Interstitial rhenium (Reᵢ) in Si (charge 0, spin 1/2, about D2 symmetry) was studied in r²SCAN on HSE06 geometries (remark: sensitive to the k-mesh), where its total spin population on the Re atoms equals 0.27 electrons and its total spin population on the Si atoms equals 0.73 electrons.